N at the bcc Mo Σ5 (310)[001] symmetric tilt GB, one segregated atom for every 0.78 nm² of boundary | r2SCAN (remark: not checked against measurements) | free-surface segregation energy from an interstitial site in bulk Mo (negative if bound) (solute left where the cleavage finds it): -2.82 eV